{"formula": "CaLaIrAu", "sg": "Amm2", "xc": "LDA", "remark": "doubtful: it includes the strain energy of another functional's geometry", "formation energy [eV per atom]": -0.66}